ωB97M-V//ωB97X-D3(BJ) gives the gas-phase dissociation Ti(NMe2)(OH)⁺ → Ti(OH)⁺ + NMe2 (remark: not checked against measurements; unsure, as CCSD(T) disagrees) a dissociation energy D_0 of 3.76 eV.

ωB97M-V//ωB97X-D3(BJ) predicts that the gas-phase dissociation Nb(NtBu)Br2⁺ → NbBr2⁺ + NtBu (remark: not checked against measurements) has a dissociation energy D_0 of 5.63 eV.

ωB97M-V//ωB97X-D3(BJ) predicts that the gas-phase dissociation MoCp2Cl2⁻ (in loosely held pieces) → MoCp2Cl + Cl⁻ (remark: not checked against measurements) has a dissociation energy D_0 of 0.97 eV.

ωB97M-V//ωB97X-D3(BJ) gives the gas-phase dissociation NiCl2(NMe3)⁻ → NiCl2⁻ + NMe3 (remark: not checked against measurements) a dissociation energy D_0 of 0.38 eV.

ωB97M-V//ωB97X-D3(BJ) gives the gas-phase dissociation Se(iPr)Cl⁺ → Se(iPr)⁺ + Cl (remark: not checked against measurements) a dissociation energy D_0 of 2.74 eV.

ωB97M-V//ωB97X-D3(BJ) gives the gas-phase dissociation Sn(OEt)⁻ → Sn⁻ + OEt (remark: not checked against measurements; a structure keeps a stray imaginary mode) a dissociation energy D_0 of 2.87 eV.

ωB97M-V//ωB97X-D3(BJ) gives the gas-phase dissociation HfMeCl2⁺ → HfCl2 + CH3⁺ (remark: not checked against measurements) a dissociation energy D_0 of 5.51 eV.

ωB97M-V//ωB97X-D3(BJ) predicts that loss of NH₂⁺ from gaseous SbH₂(NH₂)⁺ to leave neutral SbH₂ (remark: not checked against measurements) has a dissociation energy D_0 of 5.08 eV.

ωB97M-V//ωB97X-D3(BJ) predicts that InH₂Cl⁻(g) → InHCl⁻(g) + H(g) (remark: not checked against measurements) has a dissociation energy D_0 of 1.81 eV.

ωB97M-V//ωB97X-D3(BJ) predicts that the reaction SiFI⁺(g) → SiI(g) + F⁺(g) (remark: not checked against measurements) has a dissociation energy D_0 of 14.18 eV.

ωB97M-V//ωB97X-D3(BJ) predicts that La(OH)₂⁻(g) → La(OH)(g) + OH⁻(g) (remark: not checked against measurements) has a dissociation energy D_0 of 4.00 eV.

ωB97M-V//ωB97X-D3(BJ) gives the gas-phase dissociation Ru(chd)(CO)2⁺ → Ru(CO)2⁺ + chd (chd: 1,3-cyclohexadiene) (remark: not checked against measurements) a dissociation energy D_0 of 3.21 eV.

ωB97M-V//ωB97X-D3(BJ) gives the unimolecular decomposition of the isolated, weakly bound GeH₂(PH₃)⁻ complex to GeH(PH₃)⁻ and atomic H (remark: not checked against measurements; a ground state's spin is unsure) a dissociation energy D_0 of 2.80 eV.

ωB97M-V//ωB97X-D3(BJ) predicts that the gas-phase dissociation InCl(NEt2)⁻ → In(NEt2)⁻ + Cl (remark: not checked against measurements) has a dissociation energy D_0 of 4.89 eV.

ωB97M-V//ωB97X-D3(BJ) gives the gas-phase dissociation W(CO)5(NCMe)⁻ (in loosely held pieces) → W(CO)4(NCMe)⁻ + CO (NCMe: acetonitrile) (remark: not checked against measurements) a dissociation energy D_0 of 1.58 eV.

ωB97M-V//ωB97X-D3(BJ) predicts that the gas-phase dissociation GeH2Ph⁺ → GeHPh⁺ + H (remark: not checked against measurements) has a dissociation energy D_0 of 3.48 eV.